Simulation summary

## CoTaO4 (I41md)
DFT-HSE06 results
calculated band-gap energy: 3.46 eV

## triclinic W$_4$RuMg$_3$O$_{16}$ (P$\bar{1}$, #2)
r2SCAN+U results
modulus of elasticity in shear: 75 GPa
Young's modulus: 196 GPa

## orthorhombic SiN (Pnnm, #58)
DFT-r2SCAN results
modulus of elasticity in shear: 94 GPa
Young's modulus: 237 GPa

## orthorhombic ZnSiO$_3$ (Pnma, #62), H in an interstitial position
the study of a defect in DD-RSH-CAM (on r2SCAN+rVV10's structures) results
interstitial H donor level below the CBM (DD-RSH-CAM): 1.76 eV
defect acceptor level above the VBM (DD-RSH-CAM): 5.53 eV
distance of the deepest charge transition level from the closer band edge, calculated with DD-RSH-CAM: 1.76 eV

## FeCo4 (I4/m)
DFT-r2SCAN results
net magnetic moment μ: 2.10 Bohr magnetons per atom
experimental value: Fe0.2Co0.8 (alloy): saturation moment per atom = 1.95 μB

## CuInTe2 (P212121), (100) surface
r2SCAN+rVV10 results
ionization energy: 5.14 eV

## La2Te3 (Fddd)
r2SCAN+rVV10 results
modulus of elasticity in shear: 15 GPa
Young's modulus: 39 GPa

## tetragonal Bi$_4$Ba$_{10}$O$_3$ (I4/mmm, #139)
r2SCAN+rVV10 results
mean atomic volume: 33.8 Å^3/atom